Calculated properties

compound & case & theory & remark & area-normalised count of contacts from film zinc to electrode platinum [per nm²] & minimum distance between Zn in the film and Pt in the electrode [Å] & average contact length d_avg from zinc in the film to platinum in the electrode [Å] & area-normalised count of contacts from film magnesium to electrode platinum [per nm²] & minimum distance between Mg in the film and Pt in the electrode [Å] & average contact length d_avg from magnesium in the film to platinum in the electrode [Å] \\
\hline
a shorted capacitor of wurtzite Zn0.67Mg0.33O (0001) between Pt(111) electrodes & 8 cation planes thick, ordered alloy with zigzag chains of the rarer cation, fcc Pt strained to fit the film, abrupt single-domain model, at the interface that the polarization points toward & r2SCAN+rVV10 & not checked against measurements & 14.7 & 2.55 & 2.72 & 11.0 & 2.90 & 2.91 \\